When tetragonal CsTl<sub>2</sub>MnBr<sub>5</sub> (space group I4/mcm, No. 140) is calculated with r2SCAN+U+rVV10, the electron mass (in the ab plane) is 0.79 m_e and the electron mass (along c) is 1.8 m_e.